Simulation summary

ZnTiF6 [P-31c], neutral Ti vacancy, 48-atom cell | AM05 | net spin moment of the cell 4 μB | largest spin moment on one atom 0.919 μB
CdI2-type SiS2 [P-3m1, no. 164], substitutional Ir on the Si site (Ir_Si), on 1 of 9 sublattice sites | r2SCAN+D3(BJ) | net spin moment of the cell 1 μB | largest spin moment on one atom 0.362 μB
MgCN2 [R-3m, no. 166], substitutional Ge on the N site (Ge_N), on 1 of 32 sublattice sites | PBEsol | net spin moment of the cell 1 μB | largest spin moment on one atom 0.086 μB
V2Co2MgO8 [C2/m, no. 12], substitutional Sn on the vanadium site (Sn_V), on 1 of 4 sublattice sites | r2SCAN | net spin moment of the cell 13 μB | largest spin moment on one atom 2.801 μB
ilmenite-type ZnGeO3, substitutional Co on the Ge site (Co_Ge), on 1 of 8 sublattice sites | r2SCAN | net spin moment of the cell 5 μB | largest spin moment on one atom 3.186 μB
ScAgH4Cr2O10 [P-1, no. 2], neutral H interstitial (H_i), supercell of 36 atoms | PBEsol | net spin moment of the cell 1 μB
In6Ga2PtO8 [Fm-3m], Zn substituting for Ga, 1 in 4 | PBEsol | net spin moment of the cell 1 μB | largest spin moment on one atom 0.036 μB
hexagonal LiO [P6_3/mmc, no. 194], substitutional Be on the Li site (Be_Li) (site 2 of 2), on 1 of 16 sublattice sites | PBEsol | net spin moment of the cell 1 μB | largest spin moment on one atom 0.353 μB
Al2TaNbO8 [Cm], neutral Al vacancy (site 1 of 2), 36-atom cell | r2SCAN | net spin moment of the cell 3 μB | largest spin moment on one atom 0.666 μB
M-YTaO4 [C2/c], Mo substituting for Ta, 25% Mo | PBEsol+U | net spin moment of the cell 0.999 μB | largest spin moment on one atom 0.842 μB
CdTe, substitutional Mo on the Cd site (Mo_Cd), on 1 of 16 sublattice sites | r2SCAN (remark: doubtful: a missing or small moment may come from starting with too little spin, or none) | net spin moment of the cell 0.001 μB | largest spin moment on one atom 0.000 μB
Ga3AlB4N8 [P3m1], Si substituting for B (site 2 of 4), 8.33% Si | PBEsol (remark: doubtful: the moment doesn't fit the electron count, so bands are partly filled on this k-mesh) | net spin moment of the cell 0.751 μB | largest spin moment on one atom 0.032 μB
Co12Hf2Si7 [P-6, no. 174], neutral Co vacancy (V_Co) (11-fold site), supercell of 42 atoms | optPBE-vdW (remark: doubtful: the moment doesn't fit the electron count, so bands are partly filled on this k-mesh) | net spin moment of the cell 1.601 μB | largest spin moment on one atom 0.243 μB
Bi2Se3 [R-3c], Ti substituting for Bi, 1 in 12 | LDA | net spin moment of the cell 1 μB | largest spin moment on one atom 0.758 μB
CsHS2O7 [P-1, no. 2], substitutional P on the O site (P_O) (site 7 of 7), on 1 of 28 sublattice sites | LDA | net spin moment of the cell 1 μB | largest spin moment on one atom 0.895 μB
AlGaAs2 [P3m1, no. 156], substitutional Cd on the Ga site (Cd_Ga) (site 1 of 3), on 1 of 12 sublattice sites | PBEsol (remark: doubtful: the moment doesn't fit the electron count, so bands are partly filled on this k-mesh) | net spin moment of the cell 0.555 μB | largest spin moment on one atom 0.057 μB
Mo2VTiO6 [R3, no. 146], substitutional Nb on the Ti site (Nb_Ti), on 1 of 4 sublattice sites | r2SCAN (remark: doubtful) | net spin moment of the cell 3.002 μB | largest spin moment on one atom 1.802 μB
ZnBaCl4 [Pbcn, no. 60], neutral Ba vacancy (V_Ba), supercell of 24 atoms | SOGGA | net spin moment of the cell 1.996 μB | largest spin moment on one atom 0.213 μB
Mg3N2 [Ia-3, no. 206], substitutional Mo on the Mg site (Mo_Mg), on 1 of 24 sublattice sites | r2SCAN | net spin moment of the cell 4 μB | largest spin moment on one atom 1.723 μB
Zr3S2Se4 [P3m1, no. 156], substitutional P on the S site (P_S) (site 2 of 2), 25% P substitution | BEEF-vdW (remark: doubtful) | net spin moment of the cell 0.101 μB | largest spin moment on one atom 0.025 μB
Al2MgO4 spinel, substitutional Co on the Mg site (Co_Mg), on 1 of 8 sublattice sites | TASK | net spin moment of the cell 3.009 μB | largest spin moment on one atom 2.671 μB
delafossite InAgO2, substitutional Cr on the Ag site (Cr_Ag), 14.3% Cr substitution | SOGGA (remark: doubtful: the moment doesn't fit the electron count, so bands are partly filled on this k-mesh) | net spin moment of the cell 4.888 μB | largest spin moment on one atom 3.824 μB
AlIn4CuSe8 [P-42m, no. 111], substitutional Sb on the Se site (Sb_Se) (next to 1 Cu and 2 In), on 1 of 16 sublattice sites | r2SCAN (remark: doubtful) | net spin moment of the cell 0.333 μB | largest spin moment on one atom 0.093 μB
NiBaO3 [P6_3mc, no. 186], substitutional Se on the Ni site (Se_Ni), on 1 of 6 sublattice sites | PBEsol | net spin moment of the cell 2 μB | largest spin moment on one atom 1.421 μB
CoNa4O4 [P-1, no. 2], neutral Na vacancy (V_Na) (site 1 of 4), supercell of 36 atoms | PBEsol (remark: not the ground state) | net spin moment of the cell 19 μB | largest spin moment on one atom 2.900 μB
PtHfS2Se2 [P3m1, no. 156], substitutional As on the Se site (As_Se) (next to 3 Pt), on 1 of 8 sublattice sites | rMGGAC (remark: doubtful: the moment doesn't fit the electron count, so bands are partly filled on this k-mesh) | net spin moment of the cell 0.891 μB | largest spin moment on one atom 0.178 μB
stannite-type SnZnAg2S4, substitutional Ru on the Ag site (Ru_Ag), on 1 of 10 sublattice sites | HSE06 | net spin moment of the cell 3 μB | largest spin moment on one atom 2.414 μB
Ruddlesden-Popper ZrBa2O4 [I4/mmm, no. 139], substitutional Ti on the Ba site (Ti_Ba), on 1 of 10 sublattice sites | PBEsol+SOC (remark: doubtful: the moment doesn't fit the electron count, so bands are partly filled on this k-mesh) | net spin moment of the cell 1.782 μB | largest spin moment on one atom 0.834 μB | largest orbital moment on one atom, in size 0.028 μB
Cu3N [Pm-3m, no. 221], substitutional Ir on the Cu site (Ir_Cu), on 1 of 24 sublattice sites | BEEF-vdW (remark: doubtful: the moment doesn't fit the electron count, so bands are partly filled on this k-mesh) | net spin moment of the cell 1.111 μB | largest spin moment on one atom 0.614 μB
YBr3, neutral Br vacancy in a sheet, 32-atom cell | HSE06 | net spin moment of the cell 1 μB
CrBO4 [I-4], neutral B interstitial, 30-atom cell | r2SCAN | net spin moment of the cell 8 μB | largest spin moment on one atom 2.940 μB
Mn5Si3 [P6_3/mcm, no. 193], substitutional Cu on the Mn site (Cu_Mn) (15-fold site), on 1 of 20 sublattice sites | PBEsol (remark: doubtful: the cells may be in different spin or electronic states, so their differences needn't come from the stated change) | net spin moment of the cell 5.115 μB